According to r2SCANh, K2NiF4-type Ba2ZrS4 has an energy of formation of -2.27 eV per atom.
According to BEEF-vdW, aluminum antimonide in F-43m has an energy of formation of -0.17 eV per atom. When it is measured, the formation enthalpy is -12.44 kcal/mol (sphalerite, 298 K, extrapolated from 800 K with constant ΔCp, solid-electrolyte emf).
According to PBE, hydrogen trititanate in C2/m has an energy of formation of -2.48 eV per atom.
According to BEEF-vdW, PtTe in R-3m has an energy of formation of -0.31 eV per atom.
According to r2SCAN, Nd4InSbS9 in P43212 has an energy of formation of -1.80 eV per atom.
According to PBE+D3, pyrochlore La2Hf2O7 in Fd-3m has an energy of formation of -3.60 eV per atom.
According to LAK, Nd2Te3 in Pnma has an energy of formation of -1.58 eV per atom. Experiment gives Nd2Te3 (phase not stated) a formation enthalpy of -190 kcal/mol, or -1.65 eV/atom (298 K).
According to r2SCAN+rVV10, monteponite (cadmium oxide) has an energy of formation of -1.31 eV per atom. As measured, it has a formation enthalpy of -254.6 kJ/mol (cubic, 293 K).
According to rev-vdW-DF2, cubic yttrium oxide has an energy of formation of -3.78 eV per atom. Measurements on Y2O3 (Ia-3) find a formation enthalpy of -1907 kJ/mol, or -3.953 eV/atom (298 K).
According to PET-OMat (a learned potential that was trained on PBE), at its own relaxed structure and not DFT's, Na3AlF6 in P21/c has an energy of formation of -3.13 eV per atom. When it is measured, the formation enthalpy is -3297 kJ/mol (cryolite, monoclinic, 298 K).
At the BEEF-vdW level, niobium pentafluoride in C2/m shows an energy of formation of -3.20 eV per atom. In experiments on it, the formation enthalpy is -3.1331 eV/atom (298 K).
At the optB88-vdW level, c-boron nitride shows an energy of formation of -1.35 eV per atom. Measurements on it find a formation enthalpy of -266.8 kJ/mol (cubic (c-BN), 298 K, fluorine combustion calorimetry).